Calculated properties

HgMg₂Zn₂SeTe₄ in #8
functional: HSE06 hybrid DFT
remark: doubtful: it includes the strain energy of another functional's geometry
E_mix (ref. HgZn₄SeTe₄ and HgMg₄SeTe₄, both R3m): 7.689 meV atom⁻¹